DFT results

amorphous SiO2 with 4.1 OH per nm², HfI4 adsorbed on a full inhibitor layer of acetic acid (bound by AcOH + OH* → C2H3O2* + H2O; 3.4 per nm²), 1.45 nm² cell, gas at 10 Pa
functional: transition-state theory on ωB97M-V//r2SCAN+rVV10
remark: not checked against measurements; one patch of a glass that a learned potential made; the slab has a lower form; with estimated vibrations
log10 of the fractional coverage of physisorbed or chemisorbed intact molecules in equilibrium with the gas at 250 °C, not counting reactions: 0.0

a-Si3N4 slab terminated by NH2 (4.3 nm⁻²) and NH (4.3 nm⁻²), bis(ethylcyclopentadienyl)ruthenium adsorbed on a full inhibitor layer of benzotriazole (bound by benzotriazole + NH2* → C6H4N3* + NH3; 3.4 per nm²), less one molecule per cell,, surface cell area 1.16 nm², p = 10 Pa
functional: transition-state theory on optB88-vdW//r2SCAN+rVV10
remark: not checked against measurements; one patch of a glass that a learned potential made; the slab has a lower form; with estimated vibrations
log10 of the fractional coverage of physisorbed or chemisorbed intact molecules in equilibrium with the gas at 250 °C, not counting reactions: -1.9

bare W(110), methoxo(methyl)bis(methylcyclopentadienyl)hafnium adsorbed on a full inhibitor layer of 3-hexyne (bound by hexyne → C6H9* + ½ H2; 3.4 per nm²), 1.48 nm² cell, gas at 10 Pa
functional: transition-state theory on rev-vdW-DF2//r2SCAN+rVV10
remark: not checked against measurements; with estimated vibrations
log10 of the fractional coverage of physisorbed or chemisorbed intact molecules in equilibrium with the gas at 250 °C, not counting reactions: -9.7

bare Ru(0001) slab, tetrakis(dimethylamido)hafnium adsorbed on a full inhibitor layer of pyridine (bound by pyridine → pyridine*; 2.5 per nm²), less one molecule per cell,, surface cell area 1.57 nm², p = 10 Pa
functional: transition-state theory on rev-vdW-DF2//r2SCAN+rVV10
remark: not checked against measurements; with estimated vibrations
log10 of the fractional coverage of physisorbed or chemisorbed intact molecules in equilibrium with the gas at 250 °C, not counting reactions: -6.5